PET-OMat-S (machine-learned potential) run on alpha-TeO2 (P41212), +2% biaxial strain in the (001) plane finished: strain-induced change in total energy = 2.404 meV per atom, mean in-plane normal stress in the tension-positive convention = 1.133 GPa
optB88-vdW run on CaZrTi₂O₇ (C2) finished: V/N = 14 Å^3/atom
rSCAN run on TaPt₄S₆Se₄ (P3m1) finished: density of states within about 0.4 eV of the Fermi energy = 0.210 states/eV per atom
DFT-PBEsol run on Pb₂Zn₂Se₃Te (C2) finished: ρ = 6.202 g cm⁻³, mean nearest-neighbour (NN) spacing = 2.579 Å, a = 12.71 Å, unit-cell edge length b = 6.344 Å, c-axis lattice parameter = 6.691 Å, conventional unit-cell parameter β = 115.5 deg
DFT-HSE06 run on CoCu₃ (P4/nmm) finished: computed band gap = 0.0 eV
AM05 run on MnBPb (P21/m), spins up-up-down-down finished: net magnetization = 0.0 μB/atom
revTPSS run on Cd6STeSe4 (C2/m) finished: density of states within about 0.4 eV of the Fermi energy = 0.313 states/eV per atom
SevenNet-0 (machine-learned potential) run on Au2Cr2O7 (C2/m) (remark: doubtful: it relaxed to a cell whose proportions differ from the given one's by over 8%) finished: V/N = 16 Å^3/atom